Computed values

We ran r²SCAN on MgBe2As2 [P-3m1] and found that its theoretical Kane energy E_P of the lowest direct interband transition is 0.00 eV.